DFT results

Compound	Space group	System	Functional	Remark	Effective E$_{a}$ of diffusion by the Si vacancy mechanism at 300 °C, basal plane, sum of formation and migration energies [eV]	Effective E$_{a}$ of diffusion by the W vacancy mechanism at 300 °C, basal plane, sum of formation and migration energies [eV]	Total effective activation energy Q for diffusion perpendicular to the c axis by the W antisite/vacancy defect pair at 300 °C, sum of formation and migration terms [eV]	Q$_{eff}$ (E$_{f}$ + E$_{m}$) for diffusion via Si interstitials, ⊥ c, 300 °C [eV]
WSi2	I4/mmm	0.2 at.% excess W	PBEsol + dilute-defect thermodynamics	the same calculation in r2SCAN missed its lab check on diffusion in compounds; may not be converged with the cell's size	1.38	10.53	1.21	7.62